Formula & Space group & Theory & Result \\
\hline
Na$_3$In$_3$OsO$_8$ & R$\bar{3}$m & r2SCAN meta-GGA & Os atomic magnetic moment μ(Os) 1.06 μ_B \\
K$_4$CaCe$_3$S$_8$ & R$\bar{3}$m & r²SCAN+rVV10 & Ce atomic magnetic moment μ(Ce) 0.71 μ_B \\
RbNp$_2$F$_8$ & C2/m & r2SCAN meta-GGA & Np atomic magnetic moment μ(Np) 3.06 μ_B \\
Mn4Co4GeSi3 & Pm & r2SCAN meta-GGA & Ge atomic magnetic moment μ(Ge) -0.09 μ_B \\
BaEuMgBi$_2$ & Cmc2$_1$ & r²SCAN+rVV10 & Eu atomic magnetic moment μ(Eu) 6.91 μ_B \\
Mn2Ni3Al & P-3m1 & r2SCAN meta-GGA & Al atomic magnetic moment μ(Al) -0.04 μ_B \\
Zr$_3$Ti$_2$In$_3$ & P6$_3$/mcm & r2SCAN meta-GGA & Zr atomic magnetic moment μ(Zr) 0.03 μ_B; Ti atomic magnetic moment μ(Ti) 0.70 μ_B \\
K3YU2Te6 & C2/m & r²SCAN+rVV10 & U atomic magnetic moment μ(U) 2.82 μ_B \\
Ni$_5$PdPt$_6$ & Cmmm & r2SCAN meta-GGA & Pd atomic magnetic moment μ(Pd) 0.25 μ_B \\
LaB$_{12}$H$_{12}$ & P31c & r2SCAN meta-GGA & La atomic magnetic moment μ(La) 0.36 μ_B \\
MnScZr$_2$S$_6$ & R3 & r2SCAN meta-GGA & Mn atomic magnetic moment μ(Mn) 4.24 μ_B; Sc atomic magnetic moment μ(Sc) -0.06 μ_B \\
Ag6HfF12 & R-3 & r2SCAN meta-GGA & Ag atomic magnetic moment μ(Ag) 0.22 μ_B \\
KLaPuCl$_6$ & P$\bar{3}$1c & r²SCAN+rVV10 & La atomic magnetic moment μ(La) 0.09 μ_B; Pu atomic magnetic moment μ(Pu) 5.34 μ_B \\
Tl$_3$VCl$_6$ & P2$_1$/c & r²SCAN+U+rVV10 & V atomic magnetic moment μ(V) 1.76 μ_B \\
Ca$_2$GdBiO$_6$ & R3 & r2SCAN meta-GGA & Gd atomic magnetic moment μ(Gd) 6.83 μ_B \\
BaLa$_2$VN$_4$ & Cmcm & r2SCAN meta-GGA & V atomic magnetic moment μ(V) 0.24 μ_B \\
YFe$_3$Al$_9$ & C2/m & r2SCAN meta-GGA & Y atomic magnetic moment μ(Y) -0.09 μ_B \\
LiBi$_2$PtO$_6$ & P2$_1$/c & r2SCAN meta-GGA & Pt atomic magnetic moment μ(Pt) 0.11 μ_B \\
Sc$_5$Sn$_2$Bi & I4/mcm & r2SCAN meta-GGA & Sn atomic magnetic moment μ(Sn) -0.03 μ_B; Bi atomic magnetic moment μ(Bi) -0.05 μ_B \\
RbNiCr$_2$O$_8$ & P$\bar{3}$ & r²SCAN+U & Ni atomic magnetic moment μ(Ni) 1.04 μ_B; Cr atomic magnetic moment μ(Cr) 0.06 μ_B \\
Fe$_{14}$CoGa & Cmmm & r2SCAN meta-GGA & Co atomic magnetic moment μ(Co) 1.96 μ_B; Ga atomic magnetic moment μ(Ga) -0.12 μ_B \\
C$_{10}$H$_{12}$Cl$_4$CoN$_2$ & P$\bar{1}$ & r²SCAN+rVV10 & Co atomic magnetic moment μ(Co) 2.49 μ_B \\
Fe$_4$NiIr & P2$_1$/m & r2SCAN meta-GGA & Ni atomic magnetic moment μ(Ni) 0.95 μ_B; Ir atomic magnetic moment μ(Ir) 0.70 μ_B \\
Tl2InNpBr8 & P2/m & r²SCAN+U & Np atomic magnetic moment μ(Np) 3.77 μ_B \\